rev-vdW-DF2 predicts that C2H6* → C2H5* + H* on Rh(111) (remark: this method missed its lab check) has an activation barrier from the adsorbed reactant of 0.57 eV and an energy of the transition state relative to the gas-phase reactant of 0.29 eV.
r2SCAN+rVV10//rev-vdW-DF2 predicts that loss of a C atom from CCHCHC(C)C* to the Ru(0001) surface, leaving CCHCHCC* + C* (remark: the same calculation in rev-vdW-DF2 missed its lab check) has an activation barrier from the adsorbed reactant of 0.95 eV.